DFT results

Formula, Symmetry, System, Functional, Remark, Result
MoNb₅, P-3m1, -, DFT-r2SCAN, -, density of states within about 0.2 eV of the Fermi level 1.209 states/eV per atom; shear modulus (Hill average) 23.72 GPa; Young's modulus (Hill average) 68.28 GPa; elastic constant C11 215.3 GPa; elastic constant C12 167.9 GPa; elastic constant C13 180.3 GPa
Ti2PtAl3, P63/mmc, -, PBEsol+SOC, doubtful, magnetic moment 0.0 μB per atom
CdCu₂SiS₂Se₂, C2, +0.75% [100]/[010] shear strain, PBE0, -, calculated band gap 2.6 eV
BeZn4Te5, I-4, on the lattice of BeCd4Te5, DFT-PBEsol, -, bulk modulus 23 GPa